Simulation summary

At the scalar-relativistic Hartree-Fock level, an isolated system of one neutral hafnium atom and one neutral thallium atom (lowest electronic state found, head-on collision, by centre-of-mass energy) (remark: not checked against measurements; lacks spin-orbit coupling, which matters here) shows a distance of closest approach r_0 at E = 1 eV of 2.411 Å, a distance of closest approach r_0 at E = 3 eV of 2.196 Å, a distance of closest approach r_0 at E = 10 eV of 1.902 Å, a distance of closest approach r_0 at E = 30 eV of 1.598 Å and a distance of closest approach r_0 at E = 100 eV of 1.279 Å.